compound; functional; theoretical smallest direct gap [eV]; expt.
hexagonal diamond Si; GFN1-xTB (tight binding); 0.864; Si (Fd-3m): smallest direct gap = 3.4 eV (300 K)